First-principles data

Calculations on the Zn_Al-Va_O complex in α-Al₂O₃ (R3̄c, no. 167) (charge 0, spin 1/2, about C1 symmetry, nucleus: Zn with 4 O at 1.96 to 2.17 Å, part of the defect and with the most spin) with PBEsol on HSE06 geometries yield a quadrupole coupling eQVzz/h of ⁶⁷Zn of 26.4 MHz and a net spin on the atom (in its Voronoi cell) of 0.257 electrons.
With r2SCAN on HSE06 geometries, we obtain for the S_O-Va_O complex in wurtzite ZnO (charge +1, spin 1/2, about Cs symmetry, nucleus: Zn with 2 O at 1.93 Å and 1 S at 2.24 Å, with the most spin) (remark: this charge is never the stable one) a quadrupole coupling eQVzz/h of ⁶⁷Zn of 31.5 MHz and a net spin on the atom (in its Voronoi cell) of 0.182 electrons.
Calculations on the Zn_Al-Zr_Al complex in wurtzite AlN (charge +1, spin 1/2, about Cs symmetry, nucleus: Zn with 4 N at 1.96 to 2.18 Å, part of the defect, 2.18 Å from the atom with the most spin) with DD-PBE0 on HSE06 geometries yield a quadrupole coupling eQVzz/h of ⁶⁷Zn of 49.0 MHz and a net spin on the atom (in its Voronoi cell) of 0.051 electrons.